Simulation summary

Zn3P2O8 [P-1]
functional: DFT (PBEsol)
optical absorption threshold at 10 per micron: 5.386 eV
power reflection coefficient at 589 nm: 8.980 %
optical constant n at 589 nm: 1.856
imaginary part of the refractive index at 589 nm: 0.000
optical constant n at 193 nm: 2.205
imaginary part of the refractive index at 193 nm: 0.457

Li2CdGeO4 [Pmn21]
functional: optPBE-vdW
optical absorption threshold at 10 per micron: 3.567 eV
power reflection coefficient at 589 nm: 11.39 %
optical constant n at 589 nm: 2.019
imaginary part of the refractive index at 589 nm: 0.000
optical constant n at 193 nm: 1.925
imaginary part of the refractive index at 193 nm: 0.569

MgO3Pt [R3c, rhombohedral]
functional: r2SCAN meta-GGA
optical absorption threshold at 10 per micron: 2.179 eV
power reflection coefficient at 589 nm: 33.24 %
optical constant n at 589 nm: 3.676
imaginary part of the refractive index at 589 nm: 0.398
optical constant n at 193 nm: 1.229
imaginary part of the refractive index at 193 nm: 1.199

CdHfO5Ti [Cmc21, orthorhombic]
functional: r2SCAN meta-GGA
optical absorption threshold at 10 per micron: 3.753 eV
power reflection coefficient at 589 nm: 14.19 %
optical constant n at 589 nm: 2.209
imaginary part of the refractive index at 589 nm: 0.000
optical constant n at 193 nm: 2.445
imaginary part of the refractive index at 193 nm: 1.010

LiCuAg2Cl4 [I-42m]
functional: r2SCAN0
optical absorption threshold at 10 per micron: 5.569 eV
power reflection coefficient at 589 nm: 7.688 %
optical constant n at 589 nm: 1.767
imaginary part of the refractive index at 589 nm: 0.000
optical constant n at 193 nm: 1.955
imaginary part of the refractive index at 193 nm: 0.171

BaTeS3 [Pnma]
functional: HSE06 hybrid DFT
optical absorption threshold at 10 per micron: 3.056 eV
power reflection coefficient at 589 nm: 25.81 %
optical constant n at 589 nm: 3.065
imaginary part of the refractive index at 589 nm: 0.000
optical constant n at 193 nm: 2.166
imaginary part of the refractive index at 193 nm: 1.506

As6BGa3In2 [Pm, monoclinic]
functional: HSE06 hybrid DFT
optical absorption threshold at 10 per micron: 2.273 eV
power reflection coefficient at 589 nm: 34.81 %
optical constant n at 589 nm: 3.850
imaginary part of the refractive index at 589 nm: 0.318
optical constant n at 193 nm: 1.644
imaginary part of the refractive index at 193 nm: 2.800

YCuW2O8 [P-1]
functional: BEEF-vdW
optical absorption threshold at 10 per micron: 1.979 eV
power reflection coefficient at 589 nm: 24.29 %
optical constant n at 589 nm: 2.772
imaginary part of the refractive index at 589 nm: 0.645
optical constant n at 193 nm: 1.822
imaginary part of the refractive index at 193 nm: 0.917

HfTiZr2S8 [C2]
functional: TASK
optical absorption threshold at 10 per micron: 1.975 eV
power reflection coefficient at 589 nm: 30.37 %
optical constant n at 589 nm: 3.347
imaginary part of the refractive index at 589 nm: 0.575
optical constant n at 193 nm: 2.240
imaginary part of the refractive index at 193 nm: 1.660

copper(I) nitrate [R-3c, rhombohedral], point defect Ag(Cu), 1 in 8
functional: r2SCAN meta-GGA
optical absorption threshold at 10 per micron: 1.007 eV
power reflection coefficient at 589 nm: 42.62 %
optical constant n at 589 nm: 1.604
imaginary part of the refractive index at 589 nm: 2.098
optical constant n at 193 nm: 1.545
imaginary part of the refractive index at 193 nm: 0.818

Ca12SnSi3O4 [Im-3m]
functional: HSE06 hybrid DFT
optical absorption threshold at 10 per micron: 0.692 eV
power reflection coefficient at 589 nm: 32.54 %
optical constant n at 589 nm: 2.925
imaginary part of the refractive index at 589 nm: 1.392
optical constant n at 193 nm: 1.049
imaginary part of the refractive index at 193 nm: 1.513

tetragonal silicon disulfide, point defect Re(Si), 1 in 8
functional: OFR2
optical absorption threshold at 10 per micron: 2.614 eV
power reflection coefficient at 589 nm: 22.35 %
optical constant n at 589 nm: 2.793
imaginary part of the refractive index at 589 nm: 0.015
optical constant n at 193 nm: 2.309
imaginary part of the refractive index at 193 nm: 1.811